Formula, Case, Theory, Remark, Result
bare RuAl(110) surface, "surface Ru atom (bonded to H, 6 Al and 4 Ru; level with the adsorbate-free surface's top heavy atom; one of 3 alike) beside reacted SiH3(NEt2) (split into C4H11NSi (on Al and Ru) and 2 × H (on Ru)), surface concentration Γ = 1.00 nm⁻²", r2SCAN+rVV10, other products may be lower, Ru-H bond distance 1.86 angstrom; minimum Ru–Al bond length 2.55 angstrom; longest Ru–Al bond 2.61 angstrom; shortest Ru–Ru bond 2.93 angstrom; largest bonded Ru–Ru distance 3.01 angstrom
"Ru(0001), with a quarter layer of O in hcp hollows (2×2)", "surface Ru atom (bonded to H and 9 Ru, and to Si of the adsorbate; 1.1 Å below the adsorbate-free surface's top heavy atom) beside intact adsorbed SiH3, coverage 0.99 per nm²", r2SCAN+rVV10, "at best metastable, as a reacted form is lower", Ru-H bond distance 1.72 angstrom; shortest Ru–Ru bond 2.61 angstrom; largest bonded Ru–Ru distance 2.75 angstrom; length of the Ru-Si bond to the adsorbed species 2.46 angstrom